{"formula": "ordered YZn2Al0.5Ga1.5", "sg": "C222, #21", "xc": "PBEsol", "ΔEf [eV atom⁻¹]": -0.45}
{"formula": "Ca4Cu4SbAs3", "sg": "I4mm", "xc": "HSE06", "ΔEf [eV atom⁻¹]": -0.83}
{"formula": "Zn4Pt3Pd", "sg": "P4/mmm, #123", "xc": "PBEsol", "ΔEf [eV atom⁻¹]": -0.57}
{"formula": "PbGe3", "sg": "I-42d", "xc": "r²SCAN", "ΔEf [eV atom⁻¹]": 0.14}
{"formula": "BaAsO3", "sg": "Fm-3m", "xc": "MACE-MPA-0 (machine-learned potential)", "ΔEf [eV atom⁻¹]": -1.98}
{"formula": "ordered Mg0.75Zn0.25Se", "sg": "P-43m, #215", "xc": "PBEsol", "ΔEf [eV atom⁻¹]": -1.07}
{"formula": "CdBaGe", "sg": "P63/mmc, #194", "xc": "OFR2", "remark": "doubtful: it includes the strain energy of another functional's geometry", "ΔEf [eV atom⁻¹]": -0.54}
{"formula": "HgZnS2", "sg": "P3m1", "xc": "MS2", "remark": "doubtful: it includes the strain energy of another functional's geometry", "ΔEf [eV atom⁻¹]": -0.41}